Calculated properties

| Formula | Space group | Case | Method | Remark | Result |
|---|---|---|---|---|---|
| cubic MgO (110) slab model (rock salt, Fm-3m, 12 cation layers, no substrate) | - | bare | r²SCAN+rVV10 | not checked against measurements | average bond length in cation layer 1 from the surface (averaged over both surfaces) 2.038 angstrom; average bond length in cation layer 2 from the surface (averaged over both surfaces) 2.077 angstrom; average bond length in cation layer 3 from the surface (averaged over both surfaces) 2.096 angstrom; average bond length in cation layer 4 from the surface (averaged over both surfaces) 2.092 angstrom; average bond length in cation layer 5 from the surface (averaged over both surfaces) 2.094 angstrom; average bond length in cation layer 6 from the surface (averaged over both surfaces) 2.093 angstrom |
| diamond cubic Si | Fd-3m | Ge on Si's site next to a vacancy of Si, charge +1, spin 1/2, about Cs symmetry, nucleus: Si with 3 Si at 2.34 to 2.37 Å and 1 Ge at 2.40 Å, 5.99 Å from the atom with the most spin | DD-PBE0 on HSE06 geometries | sensitive to the k-mesh | N↑ − N↓ in the atom's Voronoi cell 0.030 electrons |